H-covered Si(001)-2×1, strained by −1.5% in its plane, neutral Te atom on Si's site, 2.29 nm² cell by HSE06-D3(BJ)//r2SCAN+rVV10 (remark: r2SCAN+rVV10 missed its lab check; its electronic state is in doubt) -> segregation energy from layer 9 to the surface layer, negative if favorable -0.97 eV, segregation energy to the 2nd atomic layer from the 9th (negative = energetically favored) -0.35 eV, E_seg, 9th → 3rd layer, between dimer rows (negative if favorable) 0.07 eV, segregation energy from layer 9 to layer 4 (between dimer rows), negative if favorable -0.04 eV, energy change on moving the atom from the ninth to the fourth layer, beneath a dimer row 0.20 eV, ΔE(9→6), negative when favorable 0.01 eV